{"formula": "MnFe₄Pd₂Ni", "sg": "P4/mmm, no. 123", "case": "+2.4% strain applied along the [100] axis", "xc": "DFT (r2SCAN)", "cell parameter along the c axis [angstrom]": 14.39, "D_calc [g/cm3]": 8.690, "mean nearest-neighbour distance [angstrom]": 2.603, "d_min(Ni–first shell) [angstrom]": 2.515, "maximum distance from Ni to its first-shell neighbors [angstrom]": 2.734, "mean transverse normal strain [%]": -0.679}
{"formula": "BaAl₂SnO₆", "sg": "P4/mmm, no. 123", "case": "P = 12 GPa", "xc": "DFT (r2SCAN)", "lattice constant a [angstrom]": 3.728, "cell parameter along the c axis [angstrom]": 7.248, "D_calc [g/cm3]": 6.694, "mean nearest-neighbour distance [angstrom]": 1.971, "d_min(O–first shell) [angstrom]": 1.758, "maximum distance from O to its first-shell neighbors [angstrom]": 1.873}
{"formula": "CdLa₂MnO₆", "sg": "R3, no. 146", "case": "R3 ordering, 57% unlike pairs", "xc": "DFT-PBEsol", "highest spin moment of any atom [μB]": 2.519, "E − E(R-3 ordering) [meV/atom]": 58.08}
{"formula": "RaNiCl₆", "sg": "R-3m, no. 166", "xc": "DFT-PBEsol", "single-crystal elastic constant C44 [GPa]": 8.11, "isotropic Poisson ratio (VRH)": 0.340, "polycrystalline longitudinal sound velocity [km/s]": 3.023, "polycrystalline transverse sound velocity [km/s]": 1.489, "Debye temperature from elastic constants [K]": 172.8}